Computed values

crystal; case; functional; result
CH2CHCH2 adsorbate on the silicon-terminated (111) face of CoSi2 already covered by 16.1 additional silicon atoms per square nanometer; surface cell area 1.12 nm²; rev-vdW-DF2; "shortest C–Si bond length between adsorbate and surface 1.94 Å; C–H bond distance in the adsorbate 1.10 Å; internal C-C bond length of the adsorbate 1.55 Å"
cyclo[CH2CH2CH2CHCH] adsorbed on Mo/Si-terminated tetragonal MoSi2(110); -; rev-vdW-DF2; "shortest C–Si bond length between adsorbate and surface 1.93 Å; shortest C–Mo bond length between adsorbate and surface 2.60 Å; shortest H–Mo bond length between adsorbate and surface 2.06 Å; C–H bond distance in the adsorbate 1.15 Å; r_max(C–C), adsorbate-internal bonds 1.56 Å"
tmm adsorbed on Si-terminated tetragonal WSi2(112); tmm: trimethylenemethane; rev-vdW-DF2; "shortest C–Si bond length between adsorbate and surface 1.96 Å; r_max(C–C), adsorbate-internal bonds 1.50 Å"
pyrrole adsorbed on bare Si(100), with buckled dimers (p(2×2)); non-dissociative adsorption, θ = 0.85 nm⁻²; r2SCAN+rVV10; "shortest bond from adsorbate C to surface Si 1.97 Å; largest change in C–C bond distance upon adsorption 0.191 Å; largest C-N bond length change upon adsorption 0.103 Å; largest C-H bond length change upon adsorption 0.015 Å"
C2H4 adsorbed on Si-terminated C54-TiSi2(111); -; rev-vdW-DF2; "shortest C–Si bond length between adsorbate and surface 1.97 Å; shortest C–Ti bond length between adsorbate and surface 2.41 Å; longest carbon-hydrogen bond length in the adsorbate 1.11 Å; internal C-C bond length of the adsorbate 1.52 Å"
CHCHNH on Si-terminated NiSi2(111); -; rev-vdW-DF2; "shortest C–Si bond length between adsorbate and surface 1.86 Å; shortest N–Si bond length between adsorbate and surface 1.78 Å; C–H bond distance in the adsorbate 1.10 Å; internal C-C bond length of the adsorbate 1.37 Å; C–N bond distance in the adsorbate 1.38 Å; N–H bond distance in the adsorbate 1.02 Å"
cyclic fragment cyclo[C(CH3)(SiI3)CHCHCHCH] on the Si-terminated PtSi(011) slab (cell axes b < a < c); -; rev-vdW-DF2; "shortest C–Si bond length between adsorbate and surface 1.94 Å; r_max(C–C), adsorbate-internal bonds 1.57 Å; C–Si bond distance in the adsorbate 1.96 Å; Si–I bond distance in the adsorbate 2.47 Å"
CH3NCH on Si-terminated HfSi(210) (b < c < a setting); -; rev-vdW-DF2; "shortest C–Si bond length between adsorbate and surface 1.85 Å; shortest C–Hf bond length between adsorbate and surface 2.36 Å; shortest N–Hf bond length between adsorbate and surface 2.21 Å; C–H bond distance in the adsorbate 1.10 Å; longest carbon-nitrogen bond length in the adsorbate 1.47 Å"